Simulation summary

## rhombohedral TaAu3SeTe3 [R3m]
optB88-vdW results
calculated electronic band gap: 0.7 eV

## rhombohedral Al2Ga3N3P2 [R3m], in the unit cell of Ga3Al2N3As2
HISS results
calculated electronic band gap: 0.0 eV

## zinc-blende LiI [F-43m]
HSE06 results
calculated electronic band gap: 5.4 eV
experiment: LiI (rock salt, Fm-3m): band gap 6.1 eV (mostly low-temperature values)

## orthorhombic CN [Pnnm], ε_biax = +2.4% in the (010) plane
HSE06 results
remark: doubtful: the k-points may have missed a band edge, or a crossing of bands
calculated electronic band gap: 5.1 eV

## SiGe [Pmma]
revM11 results
calculated electronic band gap: 4.5 eV
experiment: Si0.5Ge0.5 (alloy, amorphous): optical gap 1.43 eV (film, hydrogenated a-Si,Ge:H, about 50 at.% Ge, magnetron sputtered, Tauc plot)

## monoclinic Sc2O2IBr [C2/m]
HSE06+D3(BJ) results
calculated electronic band gap: 3.2 eV

## CdZnOS [P4/nmm]
v2-sregTM results
calculated electronic band gap: 0.0 eV

## orthorhombic CuCsO [Cmcm]
HSE06 results
calculated electronic band gap: 2.4 eV

## Cs2SrCd2S4 [C2/m]
revTPSS results
calculated electronic band gap: 2.1 eV

## orthorhombic GaInPAs [Pmm2], uniaxial strain ∥ [001]: -3.6%, transverse dimensions constant
MN15 results
calculated electronic band gap: 2.7 eV

## orthorhombic Sn3PbTeSe3 [Amm2]
r²SCAN results
remark: doubtful: the cells may differ in a second way, such as a distortion that only some of them made, so their differences needn't come from the stated change
calculated electronic band gap: 0.0 eV

## orthorhombic Al2GaNAs2 [Imm2]
HSE06 results
remark: doubtful
calculated electronic band gap: 0.4 eV